Simulation summary

According to r²SCAN, an H atom (of a hydroxyl; nearest O at 0.978 and 2.30 Å; its O has In at 2.13 Å (which has 4 O), In at 2.25 Å (6 O), In at 2.40 Å (6 O)) at an O vacancy holding two H (charge +2; as one H on metal and a hydroxyl; the missing O was bonded to 2 In and 2 Zn; nearest metals In at 1.9 Å, In at 2.1 Å, Zn at 2.4 Å, Zn at 3.1 Å and Ga at 3.6 Å) in amorphous InGaZnO4 with a low mass density of 5.53 g cm⁻³ (remark: such values missed their lab check, which had only other elements; a learned potential made the glass) has a nuclear quadrupole coupling constant C_Q of ²H of 0.262 MHz and an asymmetry parameter η of the electric field gradient tensor of 0.04.